First-principles data

AgAu4Sn (C2/m) was studied in r²SCAN, where its average distance d_avg from Ag to the 12 nearest atoms equals 2.963 Å and its average distance d_avg from Au to the 12 nearest atoms equals 2.967 Å.